- HfSiO4 in non-crystalline form, reaction Hf-O + HCl → Hf-Cl + H-O of one molecule with one Hf-O bond, one typical site with d(Hf–O) = 2.16 Å, CN(attacked Hf) = 7 O, CN(leaving O) = 1 Si + 2 Hf, angles at O = 91° and 137° to this bond: r2SCAN+rVV10 (remark: a learned potential made the glass; the attacked bond doesn't fully break) zero-point contribution to the energy of reaction (referenced to the isolated molecule and pristine glass) 0.12 eV
- orthorhombic (Pca2_1) Hf0.5Zr0.5O2(111) ferroelectric capacitor with Ru(0001) electrodes at zero bias, 6 cation planes thick, ordered alloy, hcp Ru strained to fit the film, abrupt single-domain model, polarization counted from cubic fluorite, with 1/2 O removed for each outermost cation at its top interface, polarized away from the top interface: RPBE on r2SCAN+rVV10 geometries (remark: not checked against measurements; includes any change in the interface's reconstruction) energy of the oxygen-poor interface relative to the stoichiometric one (uncorrected, chemical potential set by O2 at 0 K) 3.31 eV per O removed
- a rearranged form of amorphous SiO2 with free OH, after adsorbing 0.7 HF per nm², 1.45 nm² cell: RPBE//r2SCAN+rVV10 (remark: a rebuilt layer, which a real surface needn't reach; one patch of a glass that a learned potential made) ΔV_vac relative to the unmodified surface, referenced to the bulk-like potential in the slab interior 0.42 eV
- atomic O on the Ru/Si-terminated CsCl-type RuSi(110) surface, 1.4 O atoms/nm², most stable site: r2SCAN+rVV10 on rescaled rev-vdW-DF2 geometries (remark: the same calculation in rev-vdW-DF2 missed its lab check on pure metals) E_ads(O) vs. H2O(g) − H2(g) (exothermic if < 0) -0.27 eV
- reaction MoF2Cl4(g) → MoF2Cl3(g) + Cl(g): B2GP-PLYP-D3(BJ)//ωB97X-D3(BJ) (remark: not checked against measurements) BDE at 0 K 1.72 eV
- non-crystalline Al2O3 with 7.2 surface OH groups per square nanometer, reaction OH* + Hacac → acac* + H2O (Hacac = acetylacetone (enol)), cell footprint 1.11 nm², gas pressure set to 10 Pa: transition-state theory on ωB97M-V//r2SCAN+rVV10 (remark: r2SCAN+rVV10 missed its lab check on sticking probabilities; one patch of a glass that a learned potential made; the slab has a lower form) Ea(from adsorbed state, 250 °C) in the Arrhenius rate law 0.59 eV, log10(k/s⁻¹) from the adsorbed state at 250 °C 7.3, log10 of the reactive sticking probability at 250 °C -0.1
- the gas-phase dissociation Nb(SH)4 → Nb(SH)3 + SH: B2GP-PLYP-D3(BJ)//ωB97X-D3(BJ) (remark: not checked against measurements) BDE at 0 K 3.62 eV
- beta-Si3N4 (P63/m), P on N's site, 6h N site, charge +1, 1 unpaired electron, no free-carrier scattering, 1e20 defects/cm³, 300 K, relaxation-time approximation: r2SCAN + T-matrix and Boltzmann transport (remark: this method missed its lab check on dopants that give free carriers; the defect's scattering is probably a little low; leaves out scattering by the defect's spin or reorientation; this method makes the pure crystal's conductivity far too high) phonon frequency f_50 at 50% of the accumulated κph 3.9 THz, phonon mean free path (MFP) at which cumulative κ reaches 50% of the total 100 nm
- C2H6* → 2 CH3* on Mo(321): rev-vdW-DF2 (remark: this method missed its lab check) forward barrier Ea,fwd, referenced to the adsorbed reactant 1.55 eV, TS energy vs. gas-phase reactant 1.18 eV
- non-crystalline In-Zn oxide of metal composition In:Zn = 1:5, defect-free, melt-quenched sample 2: r2SCAN ΔSCF (remark: such values missed their lab check; a learned potential made the glass) offset of the average oxygen 1s minus indium 3d binding-energy difference from the crystalline In2O3 value -0.11 eV, offset of the average oxygen 1s minus zinc 2p binding-energy difference from the crystalline ZnO value -0.46 eV
- polar orthorhombic (Pca21) HfO2 with Sr on 3.12% of the cation sites and compensating vacancies on 1.56% of the O sites, (001) film at -1% biaxial strain, one quasi-random Hf31SrO63 cell: r2SCAN+rVV10 (remark: not checked against measurements) unit-cell edge length a 5.191 Å, cell length b 4.972 Å, c 5.100 Å
- D022 Al3Ti(112) / 4 atomic planes of hcp Ru(0001) / D022 Al3Ti(112) junction, layers given from bottom to top, coincidence supercell of 3:13:3 surface cells, strain ≤ 2.6%, close-packed directions rotated by 19° then 19° from one crystal to the next, leads in twin orientation: GGA-PBEsol (remark: the same calculation in r2SCAN missed its lab check; an idealized interface) Wa(Ru/top Al3Ti) 4.30 J/m2
- a 3-layer stack of MoSe2 in AbA CaC AbA stacking, sites lettered from the bottom, anions in capitals: rev-vdW-DF2 with spin-orbit coupling (remark: not checked against measurements) fraction of the CBM state localized on layer 2 from the bottom 55 %, fraction of the CBM state localized on layer 3 from the bottom 23 %
- Al (Fm-3m), cleavage through a sheet of Ge on Al sites in the (111) plane, 3.63 Ge per nm² or 1 per 4 primitive cells of the plane, neutral cell, cut between atomic planes 2.30 Å apart: r2SCAN meta-GGA (remark: this method missed its lab check) change in relaxed work of separation per Ge atom (bulk-to-surface segregation energy, negative if embrittling) -0.43 eV, relative change in relaxed work of separation with respect to the pure crystal -13.1 %
- 3C-SiC (F-43m), vacancy of Si, in its lowest form at each charge: HSE06 hybrid DFT (remark: not checked against measurements) ΔV_rel (q = -1, EF = EV) 2.5 Å^3, trace of the relaxation volume tensor for q = -1, EF at the CBM 2.9 Å^3, gradient of formation energy against tensile biaxial strain, (001) plane, charge -1, p-type limit (EF at VBM) -48 meV/%, ∂E_form/∂ε for [110] uniaxial loading with free lateral relaxation, tensile strain positive, charge -1, Fermi energy at the VBM -25 meV/%
- gas-phase reaction Mg(NHtBu)2 → Mg(NHtBu) + NHtBu: PBE0-D3(BJ) (remark: not checked against measurements) bond dissociation enthalpy at 298 K 304.7 kJ/mol, entropy change of the reaction at 298 K and 1 bar 183 J/(mol K)
- an isolated pair of neutral He and Ta atoms, lowest electronic state found: scalar-relativistic r2SCAN HOMO eigenvalue at an interatomic distance of 0.8 Å -4.23 eV, HOMO eigenvalue at an interatomic distance of 0.9 Å -4.16 eV, HOMO eigenvalue at an interatomic distance of 1 Å -4.15 eV, HOMO eigenvalue at an interatomic distance of 1.1 Å -4.18 eV, HOMO eigenvalue at an interatomic distance of 1.2 Å -4.23 eV, HOMO eigenvalue at an interatomic distance of 1.3 Å -4.26 eV
- oxygen vacancy near the a-HfO2/a-In3GaZn2O8 interface, 2.9 Å deep in a-In3GaZn2O8 from interface 1, bonded to 2 Ga and 2 In, for EF at the valence band edge of a-In3GaZn2O8 and O2 molecules as the reservoir: r2SCAN meta-GGA (remark: one site in one model; not checked against measurements) E_form(q = 0) 3.84 eV
- an isolated pair of neutral Nb and Mo atoms, lowest electronic state found, relative to the separate atoms: scalar-relativistic ωB97M-V (remark: not checked against measurements) E_int at R = 1.3 Å 34.19 eV, E_int at R = 1.4 Å 17.67 eV, E_int at R = 1.5 Å 7.781 eV, E_int at R = 1.6 Å 2.143 eV, E_int at R = 1.8 Å -1.918 eV, E_int at R = 2 Å -2.658 eV
- pair of neutral B and Ti atoms in vacuum, minimum-energy electronic state among those found: scalar-relativistic r2SCAN HOMO eigenvalue at an interatomic distance of 0.1 Å -3.58 eV, HOMO eigenvalue at an interatomic distance of 0.125 Å -2.80 eV, HOMO eigenvalue at an interatomic distance of 0.15 Å -2.39 eV, HOMO eigenvalue at an interatomic distance of 0.2 Å -2.19 eV, HOMO eigenvalue at an interatomic distance of 0.25 Å -4.48 eV, HOMO eigenvalue at an interatomic distance of 0.3 Å -4.45 eV
- gaseous Ni(O2CH), name: (formato)nickel: binary-encounter-Bethe (BEB) theory on Hartree-Fock orbitals with an ωB97M-V threshold (remark: not checked against measurements; Hartree-Fock's electronic state may differ from DFT's) ⟨σ_ion v⟩ for Maxwellian electrons at kT_e = 2 eV 1.2e-16 m³/s, ⟨σ_ion v⟩ for Maxwellian electrons at kT_e = 3 eV 1e-15 m³/s, ⟨σ_ion v⟩ for Maxwellian electrons at kT_e = 5 eV 7.2e-15 m³/s, ⟨σ_ion v⟩ for Maxwellian electrons at kT_e = 10 eV 4.2e-14 m³/s
- AlCl adsorbed on Al/Ni-terminated NiAl(110): rev-vdW-DF2 zero-point energy change on adsorption (ΔZPE) 0.04 eV, q_Bader(ads) 0.67 e, ΔΦ upon adsorption (1 adsorbate per 0.94 nm²) 0.29 eV, highest adsorbate normal-mode frequency (harmonic approximation) 558 cm^-1
- Ge-N scission by HF at an oxidized Ge nitride surface (aqueous, cluster model Ge(OH)3-NH2), 3 added explicit waters, c(etchant) = 1 mol/L, along the associative path: r2SCAN-D4/SMD//B3LYP-D4 (remark: this method missed its lab check) ΔG of the reactant complex vs. separated reactants (25 °C) -10.1 kJ/mol, Gibbs energy of activation Δ‡G for TS1 measured from the isolated reactants (formation of the Ge-F bond, 25 °C) -0.8 kJ/mol, ΔG(separated reactants → intermediate adduct) at 25 °C -48.9 kJ/mol, ΔG of the product complex vs. separated reactants (25 °C) -54.4 kJ/mol
- the gas-phase reaction AlMe2Cl + HF → AlMeFCl + CH4: r2SCAN-D4//PBE0-D3(BJ) enthalpy of reaction at 298 K -185.7 kJ/mol